Q: What does r2SCAN ΔSCF on r2SCAN+rVV10 geometries give for a surface Si atom (bonded to 3 Si, and to F of the adsorbate; 5.4 Å below the adsorbate-free surface's top heavy atom) beside reacted F2 (split into 2 × F (on Si)) on Si(111) with a full monolayer of Cl, one bound to each top Si atom (adsorbate coverage of 0.87 per nm²) (remark: other products may be lower)?
A: The Si 2p3/2 BE (vs. E_vac of the adsorbate-free surface, one-point calibration to experiment) is 106.24 eV, the Si 2p3/2 core-level shift with respect to the substrate line is 1.17 eV, the Si 2p3/2 core-level shift excluding final-state screening, relative to the same line of the substrate is 0.83 eV and the screening component of the substrate-referenced silicon 2p3/2 binding-energy shift is 0.34 eV.

Task: estimate the r2SCAN ΔSCF on r2SCAN+rVV10 geometries result for a Si atom (in C4H12NOSi; bonded to H, O and N, and to O of the surface) of the adsorbed product of the step O-SiH2(NHtBu)* + OH → O-SiH(NHtBu)(OH)* + H (earlier: SiH2(NHtBu)2 binds at O-H and loses NHtBu as tBuNH2) on α-cristobalite SiO2(101) with 4.9 single silanols per nm² (coverage 0.61 per nm²) (remark: its lab check passed, but had no case like this; the product may have lower forms).
Answer: Si 2p3/2 BE (vs. E_vac of the adsorbate-free surface, one-point calibration to experiment) 107.69 eV, Si 2p3/2 core-level shift with respect to the substrate line -0.96 eV, Si 2p3/2 core-level shift excluding final-state screening, relative to the same line of the substrate -0.89 eV and screening component of the substrate-referenced silicon 2p3/2 binding-energy shift -0.07 eV

Q: What does r2SCAN ΔSCF on r2SCAN+rVV10 geometries give for a Si atom (bonded to 2 H and N, and to 2 O of the surface) of intact adsorbed SiH3(NiPr2) on hydroxylated (1̄11) face of monoclinic-phase ZrO₂ bearing 4.5 bridging OH groups per square nanometer (adsorbate coverage of 0.75 per nm²) (remark: its lab check passed, but had no case like this; a bond of the surface opens)?
A: The Si 2p3/2 BE (vs. E_vac of the adsorbate-free surface, one-point calibration to experiment) is 105.49 eV.

Q: What does PBEsol ΔSCF on r2SCAN+rVV10 geometries give for a Si atom (bonded to 2 H and 2 N, and to N of the surface) of intact adsorbed SiH2(NHtBu)2 on bare β-Si3N4(0001) (coverage 0.67 per nm²) (remark: its lab check passed, but had no case like this; the surface is metastable, as it has a lower form; partly dissociated, with a bond stretched by over 18%; at best metastable, as a reacted form is lower)?
A: The Si 2p3/2 BE (vs. E_vac of the adsorbate-free surface, one-point calibration to experiment) is 106.60 eV and the Si 2p3/2 core-level shift with respect to the substrate line is -0.12 eV.

Task: estimate the r2SCAN ΔSCF on r2SCAN+rVV10 geometries result for a Si atom (in H3OSi; bonded to 2 H and O, and to 3 Cu of the surface) of reacted SiH3(OH) (split into H3OSi (on Cu) and H (on Cu)) on clean (111) surface of copper (adsorbate coverage of 1.14 per nm²) (remark: its lab check passed, but had no case like this; other products may be lower).
Answer: Si 2p3/2 BE (vs. EF, one-point calibration to experiment) 100.12 eV

Task: estimate the r2SCAN ΔSCF on r2SCAN+rVV10 geometries result for a Si atom (bonded to 2 C and 2 N, and to O of the surface) of intact adsorbed SiMe2(NMe2)2 on bare h-La₂O₃(0001) (adsorbate coverage of 0.83 per nm²) (remark: its lab check passed, but had no case like this; a little less sure, as it converged slowly).
Answer: Si 2p3/2 BE (vs. E_vac of the adsorbate-free surface, one-point calibration to experiment) 105.02 eV

Q: What does r2SCAN ΔSCF on r2SCAN+rVV10 geometries give for a Si atom (bonded to H, and to 3 W of the surface) of intact adsorbed Si2H6 on clean (110) surface of tungsten (adsorbate coverage of 0.88 per nm²) (remark: its lab check passed, but had no case like this; partly dissociated, with a bond stretched by over 18%; at best metastable, as a reacted form is lower)?
A: The Si 2p3/2 BE (vs. EF, one-point calibration to experiment) is 99.96 eV.

Task: estimate the RPBE ΔSCF on r2SCAN+rVV10 geometries result for a Si atom (in Br2Si; bonded to 2 Br, and to Co and Si of the surface) of reacted SiBr4 (split into Br2Si (on Co and Si) and 2 × Br (on Co and Si)) on clean CoSi₂(111) surface with Si–Co–Si trilayer termination (adsorbate coverage of 0.91 per nm²) (remark: its lab check passed, but had no case like this; other products may be lower).
Answer: Si 2p3/2 BE (vs. EF, one-point calibration to experiment) 100.54 eV and Si 2p3/2 core-level shift with respect to the substrate line 1.04 eV